CsSbSe3 [Immm] by G₀W₀@r²SCAN (with r²SCAN's spin-orbit coupling added) → calculated lowest direct energy gap at the G0W0 level including spin–orbit interaction 1.71 eV, calculated energy of the minimum direct gap above Eg in G₀W₀ with SO coupling 0.02 eV
As2S3 [Ia-3] by r²SCAN+rVV10, without spin-orbit coupling, at 300 K → electron DOS mass 1.91 m₀, DOS effective mass md* for holes 12.62 m₀
manganostibite (Mn7SbO12As) by r²SCAN+U → mass per unit volume 5.01 g/cm³, E_compound − E_competing phases -14 meV atom⁻¹ [measured: density = 5.14 g/cm³ (manganostibite, single crystal, X-ray density for ideal formula, X-ray diffraction)]
La2SiO4Te [Pbcm] by r²SCAN → volume 17 Å3/atom
Ti11NiO24 [C2/m] by HSE06 → calculated band gap Eg 2.3 eV
W6MnO12 [R-3] by HSE06 → calculated minimum direct energy gap 2.15 eV
Zn19S18 [P-4m2] by r²SCAN → ΔEf -0.9 eV per atom
Zr2RbOTe2(001) surface [P4/mmm] by BEEF-vdW, on RPBE's structures (remark: relaxed again to a volume 9% larger than its try's) → BEEF-vdW-computed energy of adsorption for H2O -0.49 eV